rev-vdW-DF2 predicts that Ti(CH3CH(CH3)O)2 adsorbed on N/Ti-terminated TiN(100) has a net Bader charge on the adsorbate of -0.10 e, a work function change on adsorption (one adsorbate per 1.07 nm²) of -0.45 eV and a highest harmonic wavenumber of the adsorbate of 3013 cm-1.
r2SCAN+rVV10 gives WF6 adsorbed on bare Co(0001) (coverage 1.19 per nm², intact) (remark: partly dissociated, with a bond stretched by over 18%) a net Bader charge on the adsorbate of -1.31 e, a work function change on adsorption of 0.79 eV and a magnitude of the adsorbate's Hirshfeld spin moment of 0.54 μB.
rev-vdW-DF2 predicts that H adatom on Ir(111) precovered with 1.9 CH2CHCH2 per nm² (surface cell area 1.03 nm²) has a net Bader charge on the adsorbate of -0.09 e, a work function change on adsorption of 0.00 eV and a highest harmonic wavenumber of the adsorbate of 2103 cm-1.
rev-vdW-DF2 gives NH2NH adsorbed on Rh(111) precovered with 4.0 Cl per nm² (1.01 nm² cell) a net Bader charge on the adsorbate of -0.10 e, a work function change on adsorption of -0.56 eV and a highest harmonic wavenumber of the adsorbate of 3338 cm-1.